DFT results

[rev-vdW-DF2//r2SCAN+rVV10] otherwise hydrogen-covered Si₀.₅Ge₀.₅(001)-(2×1) surface, epitaxially strained to the Si lattice parameter (−2.0%), reaction SiHCl3(g) → SiHCl2* + Cl* (dissociative adsorption) at the two atoms of one dimer (bare Si and bare Si), surface cell area 2.36 nm² (remark: r2SCAN+rVV10 missed its lab check on barriers; one random arrangement of the alloy): transition-state energy relative to the adsorbed state = 0.28 eV, ΔETS with reactants at infinite separation as reference = -0.12 eV, reverse barrier = 2.08 eV, overall reaction barrier, maximum energy rise from any state to a subsequent state = 0.28 eV
[dielectric-dependent range-separated hybrid r2SCAN] Pd adatom on free-standing monolayer 2H-MoTe₂: most stable charge state for EF at midgap = 0.00 e, only stable charge state = 0.00 e